Simulation summary

AlCrTa (#74)
functional: r²SCAN
electronic density of states at the Fermi level N(EF): 0.59 per eV per atom

Cr₄PdV₅ (#123)
functional: r²SCAN
electronic density of states at the Fermi level N(EF): 0.86 per eV per atom

MoV (#65)
functional: r²SCAN
electronic density of states at the Fermi level N(EF): 0.82 per eV per atom

Hf₂Nb₂Zn (#139)
functional: r²SCAN
electronic density of states at the Fermi level N(EF): 1.04 per eV per atom

AlCa₂Ni₄P₃ (#115)
functional: r²SCAN
electronic density of states at the Fermi level N(EF): 0.56 per eV per atom

TiMnSn (P63/mmc)
functional: r²SCAN
electronic density of states at the Fermi level N(EF): 0.59 per eV per atom

Mg₂NbPt₃ (#123)
functional: r²SCAN
electronic density of states at the Fermi level N(EF): 0.40 per eV per atom

ordered NbSe₀.₅S₁.₅ (#166)
functional: r²SCAN+rVV10
electronic density of states at the Fermi level N(EF): 0.57 per eV per atom

Co₇FeRh₂ (#2)
functional: r²SCAN
electronic density of states at the Fermi level N(EF): 0.72 per eV per atom

Ga₃PtSc₄ (#123)
functional: r²SCAN
electronic density of states at the Fermi level N(EF): 0.36 per eV per atom

IrNi₄Ti (#12)
functional: r²SCAN
electronic density of states at the Fermi level N(EF): 0.82 per eV per atom

La3In4Al2 (C2/m)
functional: r²SCAN
electronic density of states at the Fermi level N(EF): 0.47 per eV per atom

B₄MoNb₂Ti₃ (#38)
functional: r²SCAN
electronic density of states at the Fermi level N(EF): 0.55 per eV per atom

ordered AgTe₀.₅S₀.₅ (#5)
functional: r²SCAN
electronic density of states at the Fermi level N(EF): 0.34 per eV per atom

MgIn3Bi2 (I41/amd)
functional: r²SCAN+rVV10
electronic density of states at the Fermi level N(EF): 0.41 per eV per atom

Sc6Ru5Pt (Cmmm)
functional: r²SCAN
electronic density of states at the Fermi level N(EF): 0.54 per eV per atom